First-principles data

Within r²SCAN, Ru$_{2}$CuPtO$_{8}$ (space group Immm) ((100) biaxial strain, ε = -1%) (remark: without LO-TO splitting) is found to have a maximum zone-center phonon frequency (no LO-TO splitting) of 757 cm⁻¹.